First-principles data

We ran DFT (r2SCAN) on a Ga atom (neighbours O at 1.82, 1.84 and 1.87 Å; H at 1.59 Å; nearest metal In at 2.87 Å; 1.59 Å from the defect) at an O vacancy holding one H (charge -1; as H on metal; the missing O was bonded to 1 In, 2 Ga and 1 Zn; nearest metals Ga at 1.8 Å, Ga at 2.1 Å, In at 2.3 Å, Zn at 2.4 Å and In at 3.7 Å) in amorphous InGaZnO4 (remark: not checked against measurements; a learned potential made the glass; metals trap two of the electrons, and in HSE06 such forms are almost never as stable as charge +1; without the cell's charged background, about 0.2 eV higher per unit of positive charge; with the core hole its sign may differ) and found that its initial-state Ga 1s core-level shift (CLS) from the mean Ga binding energy in the defect-free film is -0.11 eV and its defect-induced initial-state shift in the Ga 1s binding energy of the same atom is 0.07 eV.